Simulation summary

When a Zn atom (bonded to 4 O and 1 H; to 5 O without the defect; 1.92 Å from the defect) at interstitial H (charge -1; as H on metal; nearest metals In at 1.9 Å, Zn at 1.9 Å, Zn at 2.5 Å, In at 3.2 Å and In at 3.3 Å) in amorphous InGaZnO4 (cooled at 3 K/ps) is calculated with HSE06 on r2SCAN geometries (remark: such values missed their lab check; a learned potential made the glass; usually not the lowest form at this charge; includes a lasting rearrangement of the glass; the sign means little, as η is near 1), the electric quadrupole interaction constant C_Q(⁶⁷Zn) is 17.2 MHz.